Within HSE06-D3(BJ)//r2SCAN+rVV10, the reaction [C4H9O3P]H* + RuO4 → [C4H9O3P]ORuO2(OH)* at a full inhibitor layer of butylphosphonic acid (bound by BuPO3H2 + OH* → PC4H10O3* + H2O; 3.4 per nm²), less one molecule per cell, on OH-terminated amorphous SiO2 (4.1 OH nm⁻²) (cell footprint 1.45 nm²) (remark: not checked against measurements; its electronic state is in doubt; one patch of a glass that a learned potential made; the slab has a lower form) is found to have an E_TS relative to the separated reactants of 0.47 eV and a surface reaction barrier starting from the adsorbed state of 1.16 eV. Within r2SCAN+rVV10, the reaction Ru(tmm)(CO)3 → Ru(tmm)(CO)2* + CO* (Ru(tmm)(CO)3 = tricarbonyl(trimethylenemethane)ruthenium) at a full inhibitor layer of acetylacetone (enol) (bound by Hacac → C5H7O2* + ½ H2; 3.3 per nm²) on clean Mo(110) surface (cell footprint 1.54 nm²) (remark: not checked against measurements; a higher saddle may lie on the way; an unconfirmed saddle) is found to have an E_TS relative to the separated reactants of 2.36 eV, a surface reaction barrier starting from the adsorbed state of 2.90 eV and an E_TS(inhibited) − E_TS(uninhibited), each at its best site of 7.71 eV. The reaction Hf(NMe2)4 → C8H23HfN4* + H* (by C-H scission; Hf(NMe2)4 = tetrakis(dimethylamido)hafnium) at a full inhibitor layer of butanethiol (bound by BuSH → C4H9S* + ½ H2; 5.6 per nm²) on clean Cu(110) surface (cell footprint 1.08 nm²) was studied in rev-vdW-DF2//r2SCAN+rVV10 (remark: not checked against measurements; a surface atom is drawn up, over an unknown barrier; from a constrained structure, not a true saddle; the inhibitors move aside, over an unknown barrier), where its E_TS relative to the separated reactants equals 3.14 eV and its surface reaction barrier starting from the adsorbed state equals 3.61 eV. The reaction [C3H7O]* + Mo(CO)6 → [C3H7O]Mo(CO)5* + CO at a full inhibitor layer of isopropanol (bound by iPrOH + OH* → C3H7O* + H2O; 3.6 per nm²) on OH-terminated amorphous Al2O3 (7.2 OH nm⁻²) (cell footprint 1.11 nm²) was studied in HSE06-D3(BJ)//r2SCAN+rVV10 (remark: not checked against measurements; one patch of a glass that a learned potential made; the slab has a lower form), where its E_TS relative to the separated reactants equals 1.27 eV, its surface reaction barrier starting from the adsorbed state equals 1.75 eV, its reaction energy with the products still adsorbed, referenced to the separated reactants equals 1.02 eV and its reaction energy from the separated reactants to the separated products equals 1.04 eV.